First-principles data

compound  system  theory  remark  log10 of the rate coefficient in s⁻¹ for crossing the activation barrier from the adsorbed state, 25 °C  log10 of the rate coefficient in s⁻¹ for crossing the activation barrier from the adsorbed state, 250 °C  log10 of the rate coefficient in s⁻¹ for crossing the activation barrier from the adsorbed state, 600 °C
amorphous SiO2 surface bearing 4.1 OH per square nanometre  etch step (*O)2Si(OH)2 + HF(g) + HF(g) → (*O)2SiF(OH) + HF(g) + H2O(g) (HF replacing OH, with a second HF as the proton's relay), site with one Si atom initially bonded to four O atoms (1.60, 1.63, 1.64, 1.64 Å), 1.45 nm² surface cell  transition-state theory on ωB97M-V//r²SCAN+rVV10  r2SCAN+rVV10 missed its lab check on barriers; a higher saddle may lie on the way; one patch of a glass that a learned potential made; one site of one small amorphous model; the products lie above the transition state; the surface is metastable, as it has a lower form  0.2  5.2  7.9